First-principles data

We ran r2SCAN meta-GGA on tetragonal GdVO₄ (I4₁/amd, tetragonal) and found that its net magnetic moment μ is 1.17 Bohr magnetons per atom.
When tetragonal Pb₂MnMoO₆ (I4/m, tetragonal) is calculated with MS0 (remark: doubtful), the net magnetic moment μ is 0.32 Bohr magnetons per atom.